Simulation summary

Formula	Case	Method	Remark	Result
amorphous In-Ga-Zn oxide (In:Ga:Zn = 5:1:3)	O atom (bonded to 2 In and 2 Zn; 3.12 Å from the defect) at an O vacancy holding one H (charge +1; as H on metal; the missing O was bonded to 1 Ga and 2 Zn; nearest metals Ga at 1.8 Å, Zn at 2.0 Å, Zn at 2.3 Å, Zn at 2.9 Å and Zn at 3.2 Å)	HSE06 on r2SCAN geometries	such values missed their lab check; a learned potential made the glass	¹⁷O QCC (C_Q) -2.87 MHz
amorphous In-Ga-Zn oxide (In:Ga:Zn = 3:1:2)	O atom (bonded to 1 In and 2 Zn at 1.93 to 2.05 Å), defect-free, quenched sample 6	HSE06 on r2SCAN geometries	such values missed their lab check; a learned potential made the glass	¹⁷O QCC (C_Q) 3.12 MHz
amorphous In2O3 (a-In2O3)	O atom (bonded to 4 In at 2.05 to 2.23 Å), defect-free, quenched sample 4	LAK on r2SCAN geometries	such values missed their lab check; a learned potential made the glass; the sign means little, as η is near 1	¹⁷O QCC (C_Q) 1.75 MHz
non-crystalline In–Ga–Zn oxide with [In]:[Ga]:[Zn] = 1:3:2	O atom (bonded to 2 Ga and 1 Zn; 2.83 Å from the defect) at interstitial H (charge -1; as H on metal; nearest metals In at 1.8 Å, Zn at 2.2 Å, Zn at 2.9 Å, Zn at 2.9 Å and Ga at 3.1 Å)	HSE06 on r2SCAN geometries	such values missed their lab check; a learned potential made the glass; usually not the lowest form at this charge; includes a lasting rearrangement of the glass	¹⁷O QCC (C_Q) 5.62 MHz
non-crystalline In–Ga–Zn oxide with [In]:[Ga]:[Zn] = 2:2:1	O atom (bonded to 3 In and 1 Ga; 3.96 Å from the defect) at interstitial H (charge +1; as a hydroxyl; nearest metals In at 2.6 Å, In at 2.8 Å, In at 2.9 Å, In at 3.0 Å and Ga at 3.1 Å)	r²SCAN	such values missed their lab check; a learned potential made the glass	¹⁷O QCC (C_Q) 3.22 MHz; η (EFG) 0.55
amorphous InGaZnO4 quenched at 270 K/ps	O atom (bonded to 1 Ga and 2 Zn at 1.84 to 1.97 Å), defect-free, quenched sample 2	r2SCAN with semicore states	such values missed their lab check; a learned potential made the glass; the sign means little, as η is near 1	¹⁷O QCC (C_Q) 3.52 MHz
non-crystalline In–Ga–Zn oxide with [In]:[Ga]:[Zn] = 1:4:1	O atom (bonded to 4 Ga; 2.78 Å from the defect) at an O vacancy (charge 0; the missing O was bonded to 3 Ga; nearest metals Ga at 1.6 Å, Ga at 1.7 Å, Ga at 2.4 Å, Ga at 2.8 Å and Ga at 3.2 Å)	r²SCAN	such values missed their lab check; a learned potential made the glass	¹⁷O QCC (C_Q) -2.56 MHz; η (EFG) 0.45
non-crystalline In–Ga–Zn oxide with [In]:[Ga]:[Zn] = 1:1:2	O atom (bonded to 1 In and 3 Zn at 1.88 to 2.14 Å), defect-free, quenched sample 6	HSE06 on r2SCAN geometries	such values missed their lab check; a learned potential made the glass	¹⁷O QCC (C_Q) -1.35 MHz
amorphous ternary oxide containing indium and zinc in a mole ratio of 5 to 1	O atom (bonded to 2 In and 1 Zn at 1.89 to 2.08 Å), defect-free, quenched sample 2	r²SCAN	such values missed their lab check; a learned potential made the glass	¹⁷O QCC (C_Q) -5.01 MHz; η (EFG) 0.64
amorphous ternary oxide containing indium and gallium in a mole ratio of 2 to 1	O atom (neighbours Ga at 1.94 Å (which has 5 O), In at 2.01 Å (5 O), In at 2.06 Å (4 O); 3.83 Å from the defect) at interstitial H (charge -1; as H on metal; nearest metals In at 1.9 Å, In at 1.9 Å, In at 2.8 Å, In at 3.0 Å and In at 3.3 Å)	r²SCAN	such values missed their lab check; a learned potential made the glass; usually not the lowest form at this charge; includes a lasting rearrangement of the glass	¹⁷O QCC (C_Q) 4.59 MHz; η (EFG) 0.64
non-crystalline In–Ga–Zn oxide with [In]:[Ga]:[Zn] = 10:1:1	O atom (bonded to 2 In and 1 Zn at 1.92 to 2.11 Å), defect-free, quenched sample 3	r2SCAN with semicore states	such values missed their lab check; a learned potential made the glass	¹⁷O QCC (C_Q) 5.60 MHz
non-crystalline In–Ga–Zn oxide with [In]:[Ga]:[Zn] = 2:1:2	O atom (bonded to 2 In and 2 Zn at 2.03 to 2.25 Å), defect-free, quenched sample 4	r²SCAN	such values missed their lab check; a learned potential made the glass; the sign means little, as η is near 1	¹⁷O QCC (C_Q) 3.27 MHz; η (EFG) 0.93
amorphous In-Ga-Zn oxide (In:Ga:Zn = 2:1:1)	O atom (bonded to 2 In and 2 Ga; to 1 In and 2 Ga without the defect; 3.10 Å from the defect) at an O vacancy holding two H (charge +2; as one H on metal and a hydroxyl; the missing O was bonded to 1 In, 1 Ga and 2 Zn; nearest metals In at 1.8 Å, Zn at 2.0 Å, Zn at 2.2 Å, Ga at 2.4 Å and Zn at 3.6 Å)	LAK on r2SCAN geometries	such values missed their lab check; a learned potential made the glass	¹⁷O QCC (C_Q) 2.70 MHz
non-crystalline In–Ga–Zn oxide with [In]:[Ga]:[Zn] = 3:1:1	O atom (bonded to 2 In and 1 Ga; 2.78 Å from the defect) at interstitial H (charge +1; as a hydroxyl; nearest metals Zn at 2.4 Å, In at 2.6 Å, Ga at 2.7 Å, In at 3.1 Å and In at 3.1 Å)	r²SCAN	such values missed their lab check; a learned potential made the glass	¹⁷O QCC (C_Q) 3.58 MHz; η (EFG) 0.69
amorphous Ga2O3 (a-Ga2O3)	O atom (bonded to 3 Ga; 3.89 Å from the defect) at interstitial H (charge -1; as a hydroxyl; nearest metals Ga at 2.2 Å, Ga at 2.7 Å, Ga at 3.0 Å, Ga at 3.2 Å and Ga at 3.3 Å)	r²SCAN	such values missed their lab check; a learned potential made the glass; metals trap two of the electrons, and in HSE06 such forms are almost never as stable as charge +1; includes a lasting rearrangement of the glass	¹⁷O QCC (C_Q) 5.26 MHz; η (EFG) 0.40
amorphous In-Zn oxide (In:Zn = 1:1)	O atom (bonded to 2 In and 2 Zn; 2.98 Å from the defect) at an O vacancy (charge +2; the missing O was bonded to 2 In and 1 Zn; nearest metals In at 2.0 Å, In at 2.1 Å, Zn at 2.8 Å, Zn at 3.3 Å and Zn at 3.5 Å)	r²SCAN	such values missed their lab check; a learned potential made the glass	¹⁷O QCC (C_Q) -2.15 MHz; η (EFG) 0.09